Calculated properties

(10$\bar{1}$0) W$_{2}$Fe$_{3}$Si surface in P6$_{3}$/mmc, No. 194, 8.1 Å thick
functional: DFT (PBEsol)
WF: 4.83 eV

Cr$_{3}$Pd$_{2}$, (110)-oriented film, about 8 Å thick, with tantalum in place of the outermost chromium
functional: r2SCAN meta-GGA
remark: doubtful
net spin moment: 0.89 μ_B/atom

SiGe in R3, Co substituting for Si (site 3 of 4), 1 in 24
functional: DFT-LDA
remark: doubtful: the moment doesn't fit the electron count, so bands are partly filled on this k-mesh
cell spin magnetic moment: 0.750 Bohr magnetons
largest on-site spin moment: 0.591 Bohr magnetons

(0 1 0) Au$_{2}$ZnAl$_{2}$ surface in Pmmn, No. 59, 6.5 Å thick
functional: DFT (PBEsol)
WF: 4.60 eV

(1 0 1) Ti$_{5}$Ga$_{3}$ surface in I4/mcm, No. 140, 11.1 Å thick
functional: DFT (PBEsol)
surface energy: 2.03 J/m2

(0 1 0) LaBi$_{2}$Sb$_{2}$ surface in Cmcm, No. 63, 13.7 Å thick
functional: DFT (PBEsol)
DOS near E$_{F}$ (about ±0.2 eV): 0.716 states/eV per atom

thallium oxychloride in Pmmn, No. 59
functional: HSE06+D3
calculated E$_{g}$ (direct): 2.363 eV

RbKNaLiTe$_{2}$ in Pmm2, No. 25
functional: DFT (PBEsol)
m$_{e}$*: 0.22 mₑ

Ge3O4 in Pbam
functional: MACE-MPA-0 (machine-learned potential)
remark: doubtful: it relaxed to a cell whose proportions differ from the given one's by over 8%
ΔE$_{f}$: -1.46 eV/atom

(0 1 0) CsRb$_{2}$LaF$_{6}$ surface in C2/m, No. 12, 7.0 Å thick
functional: r2SCAN meta-GGA
surface energy: 0.17 J/m2

Ga4AlN2P3 in R3m
functional: HSE06 hybrid DFT
calculated band-gap energy: 0.00 eV

iridium trioxide in R$\bar{3}$c, No. 167
functional: r2SCAN meta-GGA
atomic volume: 10.6 Å^3/atom